We ran DFT-r2SCAN on BP (F-43m) at 6.25% Si occupancy of the B site (2.7×10²¹ Si atoms per cm³) (neutral dopants on a regular lattice, r2SCAN cell of the dopant-free crystal) (remark: not checked against measurements) and found that its mean linear eigenstrain of the cell is 1.019 %, its doping-induced linear strain coefficient β (ε = βN) is 3.81 Å³ and its calculated band gap change due to dopant-induced lattice strain alone is 0.042 eV.

When an ordered monolayer of the alkyne C10H18 (R-C≡CH → RCC* + ½ H2, R = octyl) on unmodified aluminum (111) (4.84 molecules/nm², 1 per cell) is calculated with rev-vdW-DF2 (remark: this kind of calculation missed its lab check), the ML thickness (top atom of uncoated substrate to top atom of film, leaving out H) is 10.8 angstrom.

We ran HSE06 on r2SCAN+rVV10 geometries on a freestanding Hf0.5Zr0.5O2 membrane with (010) faces and 6 cation layers, derived from the monoclinic P21/c polymorph (alternating Hf/Zr planes, under +3% in-plane biaxial strain, no adsorbates) (remark: not checked against measurements; the k-mesh can miss a band edge) and found that its electron affinity E_vac − E_C (bulk E_C, avg. of both faces) is 3.45 eV.

We ran rev-vdW-DF2 on the reaction Ni(CH2CHCH2)(Cp)* → Ni(Cp)* + CH2CHCH2* on Ni-terminated δ-Ni2Si(100) (axes b < a < c) precovered with 22.9 Ni per nm² (1.05 nm² of surface per periodic cell) (remark: this method missed its lab check on clean surfaces' barriers; the barrier may be too high, as the path starts above the reactants' lowest state; the program warned about an electronic state; no saddle was found on the path; the clean surface's value is doubtful) and found that its coverage-induced shift of the proposed path's energy maximum (vs. clean surface, gas-phase reference) is -0.60 eV.